Simulation summary

Formula  Case  Theory  Remark  Result
clean (0001) surface of ruthenium  reaction Ru(dmbd)(CO)3 → Ru(dmbd)(CO)3* (between the inhibitors; Ru(dmbd)(CO)3 = tricarbonyl(2,3-dimethylbutadiene)ruthenium) at a full inhibitor layer of butanal (bound by butanal → C4H7O* + ½ H2; 3.8 per nm²), less one molecule per cell,, 1.57 nm² supercell  r2SCAN+rVV10  not checked against measurements; the inhibitors move aside, over an unknown barrier  reaction energy to the adsorbed products, relative to the separated reactants -3.14 eV
surface reaction MoOF4(ads) + Si(CH3)3(ads) → MoOF3(ads) + SiF(CH3)3(ads) on Mo(110)  -  rev-vdW-DF2  this method puts whole depositions too far uphill  ΔE_rxn (species adsorbed separately) -0.04 eV